First-principles data

Compound	Case	Theory	Result
Ge–Pt pair (neutral atoms, isolated)	lowest electronic state found	scalar-relativistic r2SCAN	highest occupied molecular orbital energy at a separation of 1.4 Å -5.00 eV; highest occupied molecular orbital energy at a separation of 1.5 Å -5.22 eV; highest occupied molecular orbital energy at a separation of 1.6 Å -5.38 eV; highest occupied molecular orbital energy at a separation of 1.8 Å -5.54 eV; highest occupied molecular orbital energy at a separation of 2 Å -5.52 eV
an isolated pair of neutral As and In atoms	lowest electronic state found	scalar-relativistic r2SCAN	highest occupied molecular orbital energy at a separation of 1.3 Å -6.67 eV; highest occupied molecular orbital energy at a separation of 1.4 Å -6.46 eV; highest occupied molecular orbital energy at a separation of 1.5 Å -6.26 eV; highest occupied molecular orbital energy at a separation of 1.6 Å -6.07 eV; highest occupied molecular orbital energy at a separation of 1.8 Å -5.72 eV; highest occupied molecular orbital energy at a separation of 2 Å -5.30 eV
Ga–Kr pair (neutral atoms, isolated)	lowest electronic state found	scalar-relativistic r2SCAN	highest occupied molecular orbital energy at a separation of 2 Å -2.65 eV; highest occupied molecular orbital energy at a separation of 2.2 Å -2.73 eV; highest occupied molecular orbital energy at a separation of 2.4 Å -2.82 eV; highest occupied molecular orbital energy at a separation of 2.6 Å -2.90 eV; highest occupied molecular orbital energy at a separation of 2.8 Å -2.97 eV; highest occupied molecular orbital energy at a separation of 3 Å -3.03 eV
an isolated pair of neutral C and Rb atoms	lowest electronic state found	scalar-relativistic r2SCAN	highest occupied molecular orbital energy at a separation of 1.5 Å -3.20 eV; highest occupied molecular orbital energy at a separation of 1.6 Å -3.03 eV; highest occupied molecular orbital energy at a separation of 1.8 Å -2.74 eV; highest occupied molecular orbital energy at a separation of 2 Å -3.05 eV; highest occupied molecular orbital energy at a separation of 2.2 Å -3.23 eV
Li–Os pair (neutral atoms, isolated)	lowest electronic state found	scalar-relativistic r2SCAN	highest occupied molecular orbital energy at a separation of 1.5 Å -4.95 eV; highest occupied molecular orbital energy at a separation of 1.6 Å -4.87 eV; highest occupied molecular orbital energy at a separation of 1.8 Å -4.69 eV; highest occupied molecular orbital energy at a separation of 2 Å -4.14 eV
an isolated pair of neutral Pd and Ag atoms	lowest electronic state found	scalar-relativistic r2SCAN	highest occupied molecular orbital energy at a separation of 0.35 Å -4.83 eV; highest occupied molecular orbital energy at a separation of 0.4 Å -5.23 eV; highest occupied molecular orbital energy at a separation of 0.45 Å -4.53 eV; highest occupied molecular orbital energy at a separation of 0.5 Å -5.64 eV; highest occupied molecular orbital energy at a separation of 0.6 Å -5.18 eV; highest occupied molecular orbital energy at a separation of 0.7 Å -5.60 eV
Sr–La pair (neutral atoms, isolated)	lowest electronic state found	scalar-relativistic r2SCAN	highest occupied molecular orbital energy at a separation of 0.35 Å -4.54 eV; highest occupied molecular orbital energy at a separation of 0.4 Å -3.52 eV; highest occupied molecular orbital energy at a separation of 0.45 Å -3.47 eV; highest occupied molecular orbital energy at a separation of 0.5 Å -3.83 eV; highest occupied molecular orbital energy at a separation of 0.6 Å -3.13 eV; highest occupied molecular orbital energy at a separation of 0.7 Å -3.04 eV
H–As pair (neutral atoms, isolated)	lowest electronic state found	scalar-relativistic r2SCAN	highest occupied molecular orbital energy at a separation of 0.25 Å -6.40 eV; highest occupied molecular orbital energy at a separation of 0.3 Å -6.41 eV; highest occupied molecular orbital energy at a separation of 0.35 Å -6.44 eV; highest occupied molecular orbital energy at a separation of 0.4 Å -6.49 eV; highest occupied molecular orbital energy at a separation of 0.45 Å -6.59 eV; highest occupied molecular orbital energy at a separation of 0.5 Å -6.71 eV